Simulation summary

compound  system  theory  remark  result
amorphous Ga2O3  Ga atom (bonded to 5 O; 2.60 Å from the defect) at interstitial H (charge +1; as a hydroxyl; nearest metals Ga at 2.4 Å, Ga at 2.6 Å, Ga at 2.6 Å, Ga at 3.1 Å and Ga at 3.4 Å)  HSE06 on r2SCAN geometries  such values missed their lab check; a learned potential made the glass; includes a lasting rearrangement of the glass  quadrupole coupling C_Q of ⁷¹Ga -21.8 MHz
amorphous InGaZnO4 with a low mass density of 5.53 g cm⁻³  Ga atom (bonded to 4 O and 1 H; to 4 O without the defect; 1.97 Å from the defect) at interstitial H (charge -1; as H on metal; nearest metals Ga at 1.7 Å, Ga at 2.0 Å, Zn at 2.9 Å, Ga at 2.9 Å and Ga at 3.4 Å)  LAK on r2SCAN geometries  such values missed their lab check; a learned potential made the glass; usually not the lowest form at this charge; includes a lasting rearrangement of the glass; the sign means little, as η is near 1  quadrupole coupling C_Q of ⁷¹Ga -17.2 MHz
amorphous In-Ga-Zn oxide (In:Ga:Zn = 1:3:2)  Ga atom (bonded to 5 O at 1.85 to 2.07 Å), defect-free, quenched sample 1  DFT (r2SCAN)  such values missed their lab check; a learned potential made the glass  quadrupole coupling C_Q of ⁷¹Ga 11.8 MHz; field-gradient asymmetry η 0.32
non-crystalline In–Ga–Zn oxide with [In]:[Ga]:[Zn] = 2:1:1  Ga atom (bonded to 4 O at 1.83 to 1.87 Å), defect-free, melt-quenched sample 7  LAK on r2SCAN geometries  such values missed their lab check; a learned potential made the glass; the sign means little, as η is near 1  quadrupole coupling C_Q of ⁷¹Ga 7.2 MHz
amorphous InGaO_x (In/Ga = 1/1)  Ga atom (bonded to 5 O at 1.83 to 2.22 Å), defect-free, melt-quenched sample 2  DFT (r2SCAN)  such values missed their lab check; a learned potential made the glass  quadrupole coupling C_Q of ⁷¹Ga 15.1 MHz; field-gradient asymmetry η 0.78
amorphous In-Ga oxide (In:Ga = 1:2)  Ga atom (bonded to 4 O; to 5 O without the defect; 1.85 Å from the defect) at an O vacancy (charge 0; the missing O was bonded to 1 In and 2 Ga; nearest metals Ga at 1.6 Å, Ga at 1.8 Å, In at 2.2 Å, Ga at 3.2 Å and Ga at 3.5 Å)  LAK on r2SCAN geometries  such values missed their lab check; a learned potential made the glass  quadrupole coupling C_Q of ⁷¹Ga 25.7 MHz